Simulation summary

wurtzite gallium nitride [P6<sub>3</sub>mc, no. 186], lithium atom occupying a gallium lattice site (Li<sub>Ga</sub>), charge -1, spin 1/2, about C3v symmetry, nucleus: Ga with 4 N at 1.88 to 1.97 Å, 3.87 Å from the atom with the most spin, mean of 6 alike by HSE06 hybrid DFT (remark: the isotropic part lacks core polarization) → principal value of A(⁶⁹Ga) closest to zero -3.38 MHz, ⁶⁹Ga A-tensor eigenvalue of intermediate magnitude -4.26 MHz, ⁶⁹Ga principal hyperfine coupling constant (largest in magnitude) -4.31 MHz
Cl on the Ni site at the (011) twin boundary in MnP-type NiSi, substituting for Ni 2.6 Å from the boundary plane, one solute atom per 0.66 nm² by r2SCAN meta-GGA (remark: not checked against measurements) → segregation energy relative to a substitutional site in bulk NiSi (negative = favorable segregation) -0.32 eV